| crystal | space group | case | method | remark | result |
|---|---|---|---|---|---|
| MgZn5SSe5 | Cm | neutral Se vacancy (site 2 of 5), 36-atom cell | r²SCAN0 | doubtful: the k-mesh, or the interpolation on it, may be too coarse | calculated widest band gap in the vicinity of the Fermi level 3.325 eV; calculated energy gap between occupied and unoccupied states 3.325 eV |
| trigonal W$_2$V$_2$S$_5$Se$_3$ | P3m1, #156 | - | rVV10 | - | D(E) averaged from about 0.4 eV below to about 0.4 eV above E$_F$ 0.247 states/eV per atom; spin polarization near the Fermi level -36.93 %; largest local spin magnetic moment μ$_{spin}$ 0.829 μB |
| hexagonal Hf$_4$ZnGaN$_2$ | P-6m2, #187 | - | BEEF-vdW | - | D(E) averaged from about 0.4 eV below to about 0.4 eV above E$_F$ 0.328 states/eV per atom |
| W2Mo3S5Se5 | Cm | sheet, 1 layer | HSE06+D3(BJ) | doubtful | EA 3.94 eV |